crystal & symmetry & system & theory & remark & result \\
\hline
GeSe2 (germanium diselenide) & P3_121, trigonal & - & PET-MAD-S 1.6 (machine-learned potential) & doubtful: the cell is unstable against strain in DFT & elastic constant C11 -5.54 GPa; elastic constant C12 59.93 GPa; elastic constant C13 10.94 GPa; elastic constant C33 88.42 GPa; elastic constant C44 14.18 GPa \\
Bi3Ga4Sb & I4mm, tetragonal & lattice parameters set to In4Bi3Sb values & hybrid DFT (HSE06) & - & elastic constant C11 24.66 GPa; elastic constant C12 30.26 GPa; elastic constant C13 9.58 GPa; elastic constant C33 7.11 GPa; elastic constant C44 -15.14 GPa \\
Fe7Ge & I4/mmm, tetragonal & - & DFT-PBEsol & doubtful: the cell is unstable against strain in DFT & elastic constant C11 165.1 GPa; elastic constant C12 250.4 GPa; elastic constant C13 149.8 GPa; elastic constant C33 247.7 GPa; elastic constant C44 68.77 GPa \\
Sb2Te3 (antimony(III) telluride) & R-3c, rhombohedral & - & DFT-PBEsol & doubtful: the cell is unstable against strain in DFT & elastic constant C11 37.37 GPa; elastic constant C12 37.40 GPa; elastic constant C13 37.34 GPa; elastic constant C33 54.75 GPa; elastic constant C44 -3.90 GPa \\
FePd & Pm-3m & - & SevenNet-l3i5 (machine-learned potential) & not the ground state & elastic constant C11 162.6 GPa; elastic constant C12 232.2 GPa; elastic constant C44 101.3 GPa \\
GaNi2Cr & Pm-3m, cubic & - & MACE-MPA-0 (machine-learned potential) & not the ground state & elastic constant C11 134.9 GPa; elastic constant C12 151.7 GPa; elastic constant C44 103.3 GPa \\
LiIrSn2O6 & R3 & on the lattice of LiIrPb2O6 & MACE-MPA-0 (machine-learned potential) & doubtful: it relaxed to a cell whose proportions differ from the given one's by over 8% & elastic constant C11 92.03 GPa; elastic constant C12 11.71 GPa; elastic constant C13 -56.46 GPa; elastic constant C33 -104.7 GPa; elastic constant C44 8.24 GPa \\
NaUF6 & R-3 & - & SevenNet-0 (machine-learned potential) & doubtful: the cell is unstable against strain in DFT & elastic constant C11 15.83 GPa; elastic constant C12 37.65 GPa; elastic constant C13 10.51 GPa; elastic constant C33 5.57 GPa; elastic constant C44 4.62 GPa \\
Pd2Si (palladium silicide) & P6_3/mmc, hexagonal & - & PET-OMAD-S (machine-learned potential) & - & elastic constant C11 242.8 GPa; elastic constant C12 258.6 GPa; elastic constant C13 152.6 GPa; elastic constant C33 200.8 GPa; elastic constant C44 60.25 GPa \\
SnAgSb & P3m1, trigonal & - & PET-OMAD-S (machine-learned potential) & - & elastic constant C11 83.25 GPa; elastic constant C12 48.09 GPa; elastic constant C13 61.84 GPa; elastic constant C33 64.97 GPa; elastic constant C44 33.29 GPa \\
CClN & I4mm, tetragonal & - & rVV10 & - & elastic constant C11 6.37 GPa; elastic constant C12 8.23 GPa; elastic constant C13 1.46 GPa; elastic constant C33 63.33 GPa; elastic constant C44 -1.43 GPa \\
BaKAs & P-62m, hexagonal & lattice parameters set to KBaSb values & PET-OMat-S (machine-learned potential) & - & elastic constant C11 -14.53 GPa; elastic constant C12 48.58 GPa; elastic constant C13 3.89 GPa; elastic constant C33 29.74 GPa; elastic constant C44 5.45 GPa \\
Ni3Au2CoSi6 & P4mm, tetragonal & - & MACE-MPA-0 (machine-learned potential) & doubtful: it relaxed to a cell whose proportions differ from the given one's by over 8% & elastic constant C11 165.1 GPa; elastic constant C12 140.6 GPa; elastic constant C13 128.0 GPa; elastic constant C33 147.4 GPa; elastic constant C44 -77.36 GPa \\
WLiNa2O3Cl3 & R3, rhombohedral & - & PET-OMAD-S (machine-learned potential) & - & elastic constant C11 30.50 GPa; elastic constant C12 31.74 GPa; elastic constant C13 21.61 GPa; elastic constant C33 55.26 GPa; elastic constant C44 0.84 GPa \\
HfW2O8 (hafnium tungstate) & P-3m1, trigonal & - & PET-OMAD-S+D3(BJ) (machine-learned potential) & - & elastic constant C11 100.8 GPa; elastic constant C12 90.80 GPa; elastic constant C13 27.91 GPa; elastic constant C33 24.44 GPa; elastic constant C44 3.47 GPa \\
fcc tantalum metal & - & - & vdW-DF-cx & doubtful: the cell is unstable against strain in DFT & elastic constant C11 117.3 GPa; elastic constant C12 262.9 GPa; elastic constant C44 52.71 GPa \\